{"compound": "wurtzite aluminum nitride", "system": "complex formed by a substitutional Ge impurity at the Al site and a substitutional Zn impurity at the Al site, charge +1, spin 1/2, about C1 symmetry, nucleus: Al with 4 N at 1.87 to 1.90 Å, 1.9 Å from the atom with the most spin, the lower in isotropic coupling's size of 2 such", "method": "HSE", "e²qQ/h of ²⁷Al [MHz]": 5.05, "electric field gradient asymmetry parameter": 0.46, "Voronoi atomic spin population ρ [electrons]": -0.003, "s contribution to the site's PAW-sphere spin magnetisation [electrons]": -0.003, "p-projected spin magnetization within the atom's PAW sphere [electrons]": -0.004, "N_d↑ − N_d↓ in the atom's PAW sphere [electrons]": 0.003}
{"compound": "alpha-alumina", "system": "substitutional vanadium impurity at the Al site, charge 0, spin 1, about C3 symmetry, nucleus: Al with 6 O at 1.85 to 1.97 Å, 3.52 Å from the atom with the most spin, mean of 6 alike", "method": "PBEsol on HSE06 geometries", "e²qQ/h of ²⁷Al [MHz]": 2.14, "Voronoi atomic spin population ρ [electrons]": 0.002}